Computed values

LiAuF4 (lithium gold fluoride) [C2/c], for T = 300 K / r²SCAN / phonon frequency below which 50% of the heat is carried for a grain size of 100 nm 46 cm-1 / phonon frequency below which 90% of the heat is carried for a grain size of 100 nm 217 cm-1
Mn2Hf3S8 (manganese hafnium sulfide) [C2/m], for T = 600 K / r²SCAN / phonon frequency below which 50% of the heat is carried for a grain size of 100 nm 41 cm-1 / phonon frequency below which 90% of the heat is carried for a grain size of 100 nm 126 cm-1